Compound  Case  Theory  Remark  Closest bonding distance of adsorbate Ru to surface W [Å]  Closest bonding distance of adsorbate C to surface W [Å]  Closest bonding distance of adsorbate H to surface W [Å]  Maximum adsorption-induced Ru–C bond length change [Å]  Largest adsorption-induced change in C-C bond length [Å]  Maximum adsorption-induced C–H bond length change [Å]
Ru(EtCp)2 adsorbed on bare W(110)  coverage 0.88 per nm², intact  r2SCAN+rVV10  partly dissociated, with a bond stretched by over 18%  2.50  2.26  2.03  1.595  0.104  0.094